With HSE06, we obtain for the (10-10) surface of BaBAsO5 [P3121] (ending in O over O and BaAs, from the bulk band edges) a CBM depth below vacuum of 2.33 eV.
Calculations on the (001) surface of Fe(SO4)F [C2/c] (ending in half a plane of Fe over O, from the bulk band edges) with r2SCAN+U yield a CBM depth below vacuum of 6.85 eV.
Calculations on monoclinic RhSnS(001) surface [P2_1/c, #14] (outermost layer Sn, subsurface RhS, from the bulk band edges) with r²SCAN yield a CBM depth below vacuum of 4.47 eV.
With r2SCAN+U, we obtain for trirutile Fe2TeO6(110) surface (outermost layer 3 O, subsurface Fe4Te2O6, from the bulk band edges) a CBM depth below vacuum of 5.84 eV.